Computed values

Ni$_{2}$Co$_{2}$SiGe (P3m1, no. 156) by SevenNet-l3i5 (machine-learned potential) => wavenumber of the lowest-lying optical phonon at the Brillouin zone centre (negative if imaginary) 110.8 cm-1
Bi$_{2}$O$_{2}$Se (I4/mmm, no. 139), uniaxial [001] strain of +1.5%, laterally clamped by GGA-PBEsol => wavenumber of the lowest-lying optical phonon at the Brillouin zone centre (negative if imaginary) 53.30 cm-1
Al$_{3}$YN$_{4}$ (Cm, no. 8), constrained to the InAl$_{3}$N$_{4}$ lattice by GGA-PBEsol => wavenumber of the lowest-lying optical phonon at the Brillouin zone centre (negative if imaginary) 123.6 cm-1, mean electronic dielectric constant ε$_{∞}$ 5.507, isotropically averaged refractive index n(λ → ∞) 2.347
GaIn$_{2}$As$_{3}$ (Imm2, no. 44), -1% isotropic strain within the (001) plane by SevenNet-l3i5 (machine-learned potential) => wavenumber of the lowest-lying optical phonon at the Brillouin zone centre (negative if imaginary) 56.36 cm-1